First-principles data

SnSr$_{4}$SiO$_{8}$ (F222)
functional: GGA-PBEsol
formation energy: -2.7 eV/atom